DFT results

At the revTPSS level, Co4B3 in C2/c shows a net spin moment of 0.20 μB/atom. At the DFT (PBEsol) level, Co11Pd3 in P3m1 shows a net spin moment of 1.41 μB/atom. According to DFT-LDA, MoTe2 (molybdenum(IV) telluride) in Pa-3 has a net spin moment of 0.57 μB/atom. According to MS2, H4CoO2BrCl in Cm has a net spin moment of 0.33 μB/atom. According to PBE+U, MnVO2F2 in Ama2 has a net spin moment of 1.00 μB/atom. According to rev-vdW-DF2, VSn2S5Se in P3m1 (-2.4% uniaxial strain along [1-100]) has a net spin moment of 0.11 μB/atom. At the HSE06 hybrid DFT level, Ni2SiO4 in Fd-3m (spins ferromagnetic) shows a net spin moment of 0.57 μB/atom. At the r2SCAN meta-GGA level, Mg3MnFeO5 in Cm shows a net spin moment of 0.00 μB/atom. At the DFT (PBE) level, Zr4Cr3Mn5 in P63/mmc shows a net spin moment of 0.28 μB/atom. At the DFT (PBE) level, Mn2CuAuIn8 in P422 (+2% strain applied along the [110] axis) shows a net spin moment of 0.02 μB/atom. At the DFT (PBEsol) level, NaTiNCl in R3m shows a net spin moment of 0.24 μB/atom. According to vdW-DF, Au4Co2Pd3Sb3 in P3m1 has a net spin moment of 0.28 μB/atom. At the DFT (PBE) level, Pb2NbRuO6 in P4/mmm (-2.25% biaxial strain in the (001) plane, other dimensions held) shows a net spin moment of 0.11 μB/atom. At the DFT (PBE) level, SmLa in R-3m shows a net spin moment of 3.30 μB/atom. According to DFT (PBEsol), Hf3Co3GeSi2 in P-6 has a net spin moment of 0.00 μB/atom. According to DFT (PBEsol), hexagonal BaVSe3 in P63/mmc (under biaxial strain of +1% in the (0001) plane) (remark: doubtful: the k-mesh, or the interpolation on it, may be too coarse) has a net spin moment of 0.16 μB/atom. At the r2SCAN meta-GGA level, MnAl (manganese aluminum) in Pm-3m (in the MnZn lattice) shows a net spin moment of 0.00 μB/atom. At the WC level, NiAs-type chromium monoantimonide (ferromagnetic order) shows a net spin moment of 1.33 μB/atom. At the DFT (PBEsol) level, MgMnSeTe in Pm shows a net spin moment of 0.00 μB/atom. According to revPBE, an ultrathin sheet of CuCoSeTe has a net spin moment of 0.61 μB/atom. According to HSEsol, CoF2 (cobaltous fluoride) in P42/mnm (under biaxial strain of -4.5% in the (001) plane) has a net spin moment of 0.00 μB/atom. At the DFT (PBEsol) level, TiV2RuO6 in R3 (+1% biaxial strain in the (0001) plane, other dimensions held) shows a net spin moment of 0.40 μB/atom. According to DFT (PBEsol), CuMn2AsSe4 in Cm (under biaxial strain of -1% in the (001) plane) has a net spin moment of 0.00 μB/atom. At the PBE+U level, Ca12GdAl14 in C2/m shows a net spin moment of 0.28 μB/atom. According to DFT (PBE), MnTiO3 (manganese metatitanate) in R3c (under biaxial strain of -1.5% in the (0001) plane) has a net spin moment of 0.00 μB/atom. At the DFT (PBEsol) level, PdPtNi6 in Pmm2 shows a net spin moment of 0.59 μB/atom. According to PBE+U, BaY2Ni2O7 in I4/mmm has a net spin moment of 0.17 μB/atom. According to r2SCAN meta-GGA, Ba5V3Cr2O15 in Cm has a net spin moment of 0.28 μB/atom. According to DFT (PBE), BeV2Zn3 in P63/mmc has a net spin moment of 0.00 μB/atom. As measured, unstrained NiMnSb (half-Heusler, F-43m) has a saturation moment per atom of 1.3 μB (approximate value). According to DFT (PBEsol), C1b NiMnSb (-1.2% strain applied along the [001] axis) has a net spin moment of 1.33 μB/atom. According to revPBE, CrWN2 in P-6m2 (remark: doubtful) has a net spin moment of 0.31 μB/atom. At the WC level, YNi5 in P6/mmm (+1% biaxial strain in the (0001) plane) shows a net spin moment of 0.23 μB/atom.